Computed values

1. InGaZnO4 in the amorphous phase, O atom (bonded to 1 In and 2 Ga; 3.75 Å from the defect) at an O vacancy holding one H (charge -1; as H on metal; the missing O was bonded to 3 In and 1 Ga; nearest metals In at 1.6 Å, In at 1.8 Å, In at 2.2 Å, Zn at 3.5 Å and Ga at 3.6 Å): LAK on r²SCAN geometries (remark: such values missed their lab check; a learned potential made the glass; metals trap two of the electrons, and in HSE06 such forms are almost never as stable as charge +1) quadrupole coupling C_Q of ¹⁷O 5.18 MHz